Calculated properties

When KBaHgSb (F-43m) is calculated with TM, the harmonic mean of the directional hole effective masses is 0.446 m_0. We ran rev-vdW-DF2 on Ti2Pt2GaSb (I-42d) and found that its harmonic mean of the directional hole effective masses is 0.851 m_0. When a sheet of Sn4Ge4Se5Te3 (Pm) (2 layers) is calculated with LDA (remark: doubtful: the cells may differ in a second way, such as a distortion that only some of them made, so their differences needn't come from the stated change), the harmonic mean of the directional hole effective masses is 0.254 m_0. When Cs2Li2TiSe4 (C222) is calculated with r2SCAN, the harmonic mean of the directional hole effective masses is 1.055 m_0 and the median photon energy of the optical transitions is 5.914 eV. We ran rVV10 on an ultrathin sheet of CaI3Tl (No. 11) (layer count 1) and found that its harmonic mean of the directional hole effective masses is 0.682 m_0. When Ge2O12SiZn6 (No. 1) is calculated with AM05+U (remark: doubtful), the harmonic mean of the directional hole effective masses is 4.610 m_0. When CoLaO6Po (No. 149) is calculated with vdW-DF2 (remark: doubtful), the harmonic mean of the directional hole effective masses is 2.719 m_0. We ran r²SCAN+SOC on As2AuCs5 (No. 166) and found that its harmonic mean of the directional hole effective masses is 0.811 m_0.